Computed values

Q: What does DFT-PBEsol give for the (001) surface plane of Sc5N4P (I4/m) (9.5 Å thin film)?
A: The vacuum work function is 4.09 eV.

Q: What does rev-vdW-DF2 give for the (10-10) surface plane of CuMn (R-3m) (5.6 Å thin film) (remark: doubtful)?
A: The vacuum work function is 4.81 eV.

Task: estimate the DFT-PBEsol result for the (11-20) surface plane of NiPtTe2 (R3m) (5.8 Å thin film).
Answer: vacuum work function 4.80 eV

Task: estimate the revPBE result for the (001) surface plane of epsilon-dititanium nitride (P4_2/mnm) (4.5 Å thin film).
Answer: vacuum work function 2.74 eV

Task: estimate the DFT-PBEsol result for the (100) surface plane of NiPtGeSi (Pmn2_1) (3.5 Å thin film).
Answer: vacuum work function 4.86 eV

Task: estimate the DFT (r2SCAN) result for the (001) surface plane of NbTi2N3 (I4/mmm) (19.2 Å thin film).
Answer: vacuum work function 3.09 eV

Q: What does DFT-PBE give for the (010) surface plane of MnP-type palladium monosilicide (Pnma) (3.5 Å thin film)?
A: The vacuum work function is 4.53 eV.

Task: estimate the PW91 result for a thin (11-20)-oriented layer of zirconium diboride (~9 Å thick).
Answer: vacuum work function 3.97 eV